First-principles data

| Compound | Symmetry | Case | Method | Remark | Result |
|---|---|---|---|---|---|
| ZrS₃ | P2₁/m | vanadium at the Zr position, 1 in 8 | vdW-DF2 | - | total spin magnetic moment of the cell 1 Bohr magnetons; maximum local spin moment 1.071 Bohr magnetons |
| Pd₃In₂Sb | Cmcm | - | SOGGA | doubtful: it includes the strain energy of another functional's geometry | formation enthalpy -0.45 eV atom⁻¹ |